Formula  Case  Theory  Remark  Energy relative to the mean of the two neighbouring charge states (positive if this form is never stable) [eV]
amorphous ternary oxide containing gallium and zinc in a mole ratio of 2 to 1  O vacancy (charge +1; the missing O was bonded to 2 Ga and 1 Zn; nearest metals Ga at 1.4 Å, Ga at 1.8 Å, Zn at 2.6 Å, Ga at 3.5 Å and Zn at 3.6 Å)  HSE06  not checked against measurements; a learned potential made the glass  1.55